Within PBE+D3, the neutral Sb_Te defect (site 2 of 5) in BiSb3SeTe5 in Cm (periodic cell with 30 atoms) is found to have a calculated E_gap (HOMO-LUMO) of 0.000 eV.
Within PBE0@PBE, the N_O defect (site 1 of 3) in Ta2O5 in C2/m (N doping level: 5%) is found to have a calculated E_gap (HOMO-LUMO) of 2.598 eV, a total spin magnetic moment of the cell of 1 Bohr magnetons and a maximum atom-resolved spin moment of 0.263 Bohr magnetons.